First-principles data

CdHgSeS (R-3m, no. 166), superlattice period 2 + 2; PET-OMAD-S (machine-learned potential); volume 21.3 Å³ per atom
LiCuAl2Se2S2 (P-4, no. 81), superlattice period 2 + 2; hybrid DFT (HSE06); volume 20.7 Å³ per atom